DFT results

Within r2SCAN with HSE06 band edges, a substitutional C impurity at the P site in zinc-blende AlP is found to have an acceptor ionization energy (0/-) of 0.14 eV and an acceptor level (0/-) below E_c of 2.15 eV.
The (20-1) surface of CaGe4O9 (C2) (ending in O over Ge, from the bulk band edges) was studied in DFT (r2SCAN), where its electron affinity χ equals 4.30 eV.